| Crystal | Symmetry | System | Theory | Formation energy with respect to competing phases (PBEsol) [meV per atom] |
|---|---|---|---|---|
| Ta<sub>4</sub>Ag<sub>3</sub>Al<sub>4</sub>C<sub>2</sub> | P-3m1 | compare: mixture | PBEsol against the same mixture relaxed again | 22 |
| RbKBa<sub>5</sub>Nb<sub>8</sub>O<sub>26</sub> | P4/mmm | compare: mixture | PBEsol against the same mixture relaxed again | 31 |